First-principles data

Compound & Symmetry & Functional & Modulus of rigidity [GPa] & Elastic modulus (E) [GPa] \\
\hline
Rh₂In₃Sb & Pn-3m & DFT (r2SCAN) & 38 & 101 \\
Na3AsSe3 & P213 & r2SCAN+rVV10 & 13 & 32 \\
Th₂Te₃F₂ & R3m & DFT (r2SCAN) & 15 & 39 \\
CrHfNb₁₀Te₁₆ & Pm & DFT (r2SCAN) & 34 & 84 \\
WMoNi2P4 & P-6m2 & DFT (r2SCAN) & 120 & 300 \\
NiPd₂ & P-3m1 & DFT (r2SCAN) & 69 & 184 \\
KLi₉Ba₁₇Sc₉Ge₁₂Si₆ & Pmm2 & r2SCAN+rVV10 & 20 & 51 \\
RbNdF₄ & R-3m & r2SCAN+U & 26 & 67 \\
CsZr₃CoAs₂S₂ & R-3m & DFT (r2SCAN) & 48 & 122 \\
Co₂ZnGa₄Ge & P2 & r2SCAN+rVV10 & 73 & 182 \\
Mg₄Ir₇As₆ & Im-3m & DFT (r2SCAN) & 72 & 190 \\
YNi₄As₂ & P4₂/mnm & DFT (r2SCAN) & 70 & 182 \\